hydrogen interstitial (H_i) in amorphous InGaZnO₄, 168-atom supercell, sample 6; DD-PBE0 + transition-state theory with r²SCAN prefactors (remark: a learned potential made the glass; the activation energy is too high, to judge by measurements); log D (base 10, D in cm²/s) for the +1 charge state at 100 °C: -19.2; log D (base 10, D in cm²/s) for the +1 charge state at 200 °C: -15.5; log D (base 10, D in cm²/s) for the +1 charge state at 300 °C: -13.0; log D (base 10, D in cm²/s) for the +1 charge state at 400 °C: -11.3
interstitial H in amorphous In-Ga-Zn oxide (In:Ga:Zn = 1:2:1), mean over samples; DD-PBE0 + transition-state theory with r²SCAN prefactors (remark: a learned potential made the glass; the activation energy is too high, to judge by measurements); log₁₀(D / cm² s⁻¹) at 100 °C for EF = E_CBM, including trapping at q = -1: -20.1; log₁₀(D / cm² s⁻¹) at 200 °C for EF = E_CBM, including trapping at q = -1: -16.2; log₁₀(D / cm² s⁻¹) at 300 °C for EF = E_CBM, including trapping at q = -1: -13.6; log₁₀(D / cm² s⁻¹) at 400 °C for EF = E_CBM, including trapping at q = -1: -11.9
interstitial hydrogen in amorphous indium magnesium oxide (In:Mg = 5:1), 145-atom supercell, sample 5; HSE06 (relaxed in HSE06) + transition-state theory with r²SCAN prefactors (remark: a learned potential made the glass; the activation energy is too high, to judge by measurements on In-Ga-Zn oxides); log D (base 10, D in cm²/s) for the +1 charge state at 100 °C: -14.7; log D (base 10, D in cm²/s) for the +1 charge state at 200 °C: -12.2; log D (base 10, D in cm²/s) for the +1 charge state at 300 °C: -10.5; log D (base 10, D in cm²/s) for the +1 charge state at 400 °C: -9.4
interstitial H in a non-crystalline In-Sn-Zn mixed oxide (In:Sn:Zn = 1:1:1 by moles of metal), sample average; HISS + transition-state theory with r²SCAN prefactors (remark: a learned potential made the glass; the activation energy is too high, to judge by measurements on In-Ga-Zn oxides); log₁₀(D / cm² s⁻¹) at 100 °C for EF = E_CBM, including trapping at q = -1: -21.5; log₁₀(D / cm² s⁻¹) at 200 °C for EF = E_CBM, including trapping at q = -1: -17.2; log₁₀(D / cm² s⁻¹) at 300 °C for EF = E_CBM, including trapping at q = -1: -14.4; log₁₀(D / cm² s⁻¹) at 400 °C for EF = E_CBM, including trapping at q = -1: -12.4
interstitial hydrogen in amorphous indium germanium oxide (In:Ge = 5:1), 155-atom supercell, sample 4; DD-PBE0 + transition-state theory with r²SCAN prefactors (remark: a learned potential made the glass; the activation energy is too high, to judge by measurements on In-Ga-Zn oxides); log D (base 10, D in cm²/s) for the +1 charge state at 100 °C: -17.0; log D (base 10, D in cm²/s) for the +1 charge state at 200 °C: -13.8; log D (base 10, D in cm²/s) for the +1 charge state at 300 °C: -11.7; log D (base 10, D in cm²/s) for the +1 charge state at 400 °C: -10.2
interstitial hydrogen in amorphous tin zinc oxide (Sn:Zn = 1:1), sample average; HSE06 (relaxed in HSE06) + transition-state theory with r²SCAN prefactors (remark: a learned potential made the glass; the activation energy is too high, to judge by measurements on In-Ga-Zn oxides); log₁₀(D / cm² s⁻¹) at 100 °C for EF = E_CBM, including trapping at q = -1: -17.5; log₁₀(D / cm² s⁻¹) at 200 °C for EF = E_CBM, including trapping at q = -1: -14.1; log₁₀(D / cm² s⁻¹) at 300 °C for EF = E_CBM, including trapping at q = -1: -11.9; log₁₀(D / cm² s⁻¹) at 400 °C for EF = E_CBM, including trapping at q = -1: -10.4
interstitial hydrogen in amorphous indium tungsten oxide (In:W = 5:1), 165-atom supercell, sample 4; HSE06 + transition-state theory with r²SCAN prefactors (remark: a learned potential made the glass; the activation energy is too high, to judge by measurements on In-Ga-Zn oxides); log D (base 10, D in cm²/s) for the +1 charge state at 100 °C: -19.1; log D (base 10, D in cm²/s) for the +1 charge state at 200 °C: -15.4; log D (base 10, D in cm²/s) for the +1 charge state at 300 °C: -13.0; log D (base 10, D in cm²/s) for the +1 charge state at 400 °C: -11.3